First-principles data

a shorted capacitor of polar (Pca21) HfO2 (001) between W(110) electrodes, 8 cation planes thick, bcc W strained to fit the film, abrupt single-domain model, polarization counted from cubic fluorite, with 1 O added for each outermost cation at its top interface, polarized toward the top interface by PBEsol on r²SCAN+rVV10 geometries (remark: not checked against measurements) -> top-interface n-type SBH change from its stoichiometric value -0.52 eV
wurtzite AlN(0001) film sandwiched between Ti-terminated TiN(111) electrodes under short-circuit conditions, 8 cation planes thick, rock-salt TiN strained to fit the film, abrupt single-domain model, with 1/3 N removed for each outermost cation at its top interface, polarized toward the top interface by LDA on r²SCAN+rVV10 geometries (remark: not checked against measurements; sensitive to spin; sensitive to spin in the reference capacitor) -> top-interface n-type SBH change from its stoichiometric value -0.61 eV
a shorted capacitor of polar (Pca21) Hf0.5Zr0.5O2 (111) between Rh(111) electrodes, 6 cation planes thick, ordered alloy, fcc Rh strained to fit the film, abrupt single-domain model, polarization counted from cubic fluorite, with 1/2 H added for each outermost cation at its top interface, polarized away from the top interface by LDA on r²SCAN+rVV10 geometries (remark: not checked against measurements) -> top-interface n-type SBH change from its stoichiometric value 0.09 eV
short-circuited TiN(111)/HfO2(001)/TiN(111) capacitor with a polar Pca2_1 film and Ti-terminated electrodes, 8 cation planes thick, rock-salt TiN strained to fit the film, abrupt single-domain model, polarization counted from cubic fluorite, with 1/2 F added for each outermost cation at its top interface, polarized toward the top interface by LDA on r²SCAN+rVV10 geometries (remark: not checked against measurements) -> top-interface n-type SBH change from its stoichiometric value -0.41 eV
slab of Pca2_1 Hf0.5Zr0.5O2(111) in contact on both sides with the (111) surface of short-circuited platinum electrodes, 6 cation planes thick, ordered alloy, fcc Pt strained to fit the film, abrupt single-domain model, polarization counted from cubic fluorite, with Ta in place of all the outermost cations and 1/2 O added for each outermost cation at its top interface, polarized toward the top interface by PBEsol on r²SCAN+rVV10 geometries (remark: not checked against measurements; an electrode reconstructed; an electrode reconstructed in the reference capacitor) -> top-interface n-type SBH change from its stoichiometric value -0.34 eV
a shorted capacitor of polar (Pca21) ZrO2 (001) between Mo(110) electrodes, 8 cation planes thick, bcc Mo strained to fit the film, abrupt single-domain model, polarization counted from cubic fluorite, with 1/2 O removed for each outermost cation at its top interface, polarized toward the top interface by PBEsol on r²SCAN+rVV10 geometries (remark: not checked against measurements) -> top-interface n-type SBH change from its stoichiometric value -0.31 eV
shorted FeCAP made of (111)-oriented Pca21 Hf0.5Zr0.5O2 and Ru(0001) electrodes, 6 cation planes thick, ordered alloy, hcp Ru strained to fit the film, abrupt single-domain model, polarization counted from cubic fluorite, with V in place of all the outermost cations and 1/2 O added for each outermost cation at its top interface, polarized toward the top interface by r²SCAN+rVV10 (remark: not checked against measurements; sensitive to spin; the film became distorted at an interface) -> top-interface n-type SBH change from its stoichiometric value 0.61 eV
short-circuited SrRuO3/BaTiO3/SrRuO3 (001) capacitor with a tetragonal P4mm film and SrO-terminated electrodes, 17 cation planes thick, ending in TiO2, cubic perovskite SrRuO3 strained to fit the film, abrupt single-domain model, with Al in place of all the outermost cations at its top interface, polarized toward the top interface, reached by spontaneous reversal from the opposite polarity by LDA on r²SCAN+rVV10 geometries (remark: not checked against measurements; sensitive to spin) -> shift of the top interface's electron barrier from the stoichiometric interface's (with the stoichiometric capacitor polarized the opposite way) 0.14 eV